DFT results

[DFT (PBEsol)] EuPdGe3 (space group I4mm), (100) surface plane, 6.6 Å thick film: total magnetic moment per atom = 1.4 Bohr magnetons per atom